non-crystalline In–Ga–Zn oxide with [In]:[Ga]:[Zn] = 3:1:1, defect-free by HSE06 on r²SCAN geometries (remark: such values missed their lab check; a learned potential made the glass) → highest average absolute ⁶⁷Zn quadrupole coupling constant C_Q of 8 quenched models 25.8 MHz, 1σ variation of the mean ⁶⁷Zn C_Q magnitude across 8 quenched samples 2.1 MHz, average magnitude of the ⁷¹Ga quadrupole coupling constant C_Q, mean of 8 quenched samples 17.5 MHz, gallium-71 mean absolute C_Q (min of 8 quenched samples) 16.0 MHz, average magnitude of the ⁷¹Ga quadrupole coupling constant C_Q, maximum of 8 quenched samples 20.7 MHz, 1σ scatter of the mean quadrupole coupling constant magnitude C_Q of ⁷¹Ga over 8 quenched samples 1.6 MHz
amorphous In-Zn mixed oxide with a molar In-to-Zn ratio of 2:1, 24 Zn atoms, defect-free, quenched sample 7 by r2SCAN (remark: such values missed their lab check; a learned potential made the glass) → mean absolute C_Q(⁶⁷Zn) (all sites) 19.9 MHz, mean absolute ⁶⁷Zn quadrupolar coupling constant C_Q over the 15 sites coordinated by 4 O atoms 21.9 MHz, mean absolute ⁶⁷Zn quadrupolar coupling constant C_Q over the 9 sites coordinated by 5 O atoms 16.6 MHz
amorphous In-Zn mixed oxide with a molar In-to-Zn ratio of 1:2, 48 Zn atoms, defect-free, quenched sample 4 by HSE06 on r²SCAN geometries (remark: such values missed their lab check; a learned potential made the glass) → mean absolute C_Q(⁶⁷Zn) (all sites) 21.0 MHz, mean absolute ⁶⁷Zn quadrupolar coupling constant C_Q over the 38 sites coordinated by 4 O atoms 19.8 MHz, mean absolute ⁶⁷Zn quadrupolar coupling constant C_Q over the 8 sites coordinated by 5 O atoms 19.6 MHz
non-crystalline In–Ga–Zn oxide with [In]:[Ga]:[Zn] = 3:2:1, 12 Zn atoms, defect-free, quenched sample 8 by r2SCAN (remark: such values missed their lab check; a learned potential made the glass) → mean absolute C_Q(⁶⁷Zn) (all sites) 20.1 MHz, mean absolute ⁶⁷Zn quadrupolar coupling constant C_Q over the 8 sites coordinated by 4 O atoms 21.8 MHz, mean absolute ⁶⁷Zn quadrupolar coupling constant C_Q over the 4 sites coordinated by 5 O atoms 16.6 MHz
amorphous Ga-Zn mixed oxide with a molar Ga-to-Zn ratio of 1:1, 36 Zn atoms, defect-free, quenched sample 5 by HSE06 on r²SCAN geometries (remark: such values missed their lab check; a learned potential made the glass) → mean absolute C_Q(⁶⁷Zn) (all sites) 24.0 MHz, mean absolute ⁶⁷Zn quadrupolar coupling constant C_Q over the 3 sites coordinated by 3 O atoms 48.1 MHz, mean absolute ⁶⁷Zn quadrupolar coupling constant C_Q over the 26 sites coordinated by 4 O atoms 21.5 MHz, mean absolute ⁶⁷Zn quadrupolar coupling constant C_Q over the 6 sites coordinated by 5 O atoms 21.8 MHz